Simulation summary

rhombohedral YSc$_2$InN$_4$ (yttrium scandium indium nitride) (space group R3m) was studied in PBE, where its effective mass of electrons equals 0.42 m₀.

YAH (YAlO$_3$) was studied in r2SCAN, where its lattice constant a equals 3.451 Å, its cell parameter along the c axis equals 11.39 Å, its density ρ equals 4.633 g/cm3 and its mean nearest-neighbor separation equals 1.930 Å. In the lab, it shows a = 3.68, c = 10.52 Å ((1,0)-type). In the lab, YAlO3 (perovskite, Pnma) shows a density of 5.37 g/cm³ (single crystal).